Simulation summary

According to r2SCAN+U, the (100) surface of Fe2O(SO4)2 (C2/m) has a surface formation energy of 0.51 J m-2.
At the r²SCAN level, the (10-13) surface of LaAl2Si2 (P-3m1) shows a surface formation energy of 0.90 J m-2.
At the r2SCAN+rVV10 level, the (021) surface of Ag2ZnBr2Cl2 (C2) shows a surface formation energy of 0.31 J m-2.
According to r²SCAN, the (0001) surface of PaPt3 (P63/mmc) has a surface formation energy of 1.45 J m-2.
According to r²SCAN, a (221̄)-oriented surface of CdSnGeAsP (P1, triclinic) has a surface formation energy of 0.70 J m-2.
At the r2SCAN+rVV10 level, the (001) surface of Cd3BeTe4 (I-42m) shows a surface formation energy of 0.50 J m-2.
At the r²SCAN level, a (110)-oriented surface of Zr₄Ni₃Rh (Pmm2, orthorhombic) (NSP calculation) shows a surface formation energy of 1.83 J m-2.
According to r²SCAN, a (110)-oriented surface of Hf₃Sn (Cmcm, orthorhombic) has a surface formation energy of 1.56 J m-2.
According to r²SCAN, a (331)-oriented surface of L21 Cu₂MnAl has a surface formation energy of 1.73 J m-2.
According to r2SCAN+rVV10, a (213)-oriented surface of Si₂BP (I4̄2d, tetragonal) (remark: may be polar) has a surface formation energy of 2.02 J m-2.
According to r²SCAN, a (101̄2)-oriented surface of YRh₃ (P6₃/mmc, hexagonal) has a surface formation energy of 2.04 J m-2.
At the r2SCAN+rVV10 level, the (100) surface of KInO (C2/m) shows a surface formation energy of 0.35 J m-2.